monoclinic lanthanum yttrium scandium sulfide (LaYSc2S4) [No. 10] by r2SCAN => nearest-neighbour Sc–S distance 2.60 angstrom, nearest-neighbour Y–S distance 2.80 angstrom, nearest-neighbour La–S distance 2.87 angstrom
monoclinic C5H3ClCuNS [No. 14] by r2SCAN+rVV10 => electric field gradient Vzz at Cu 8.50 ×10²¹ V/m², quadrupole asymmetry parameter for copper 0.61, magnitude of e²qQ/h at the Cu site 45.2 MHz, highest-frequency Cu NQR line 24.0 MHz, electric field gradient Vzz at N -6.04 ×10²¹ V/m², quadrupole asymmetry parameter for nitrogen 0.15
NaAu2Sb2 [C2/m] by r2SCAN+rVV10 => Fermi-level density of states g(EF) in the presence of SOC 0.22 per eV per atom
monoclinic rubidium thallium zinc fluoride (Rb2Tl2ZnF6) [No. 12] by r2SCAN => nearest-neighbour Zn–F distance 2.01 angstrom, nearest-neighbour Tl–F distance 2.54 angstrom, nearest-neighbour Rb–F distance 2.73 angstrom